Calculated properties

Fe2Re2HfCd (Pm, monoclinic); GGA-PBEsol; mean separation ⟨d⟩ between cadmium and its 16 closest neighbors 2.980 Å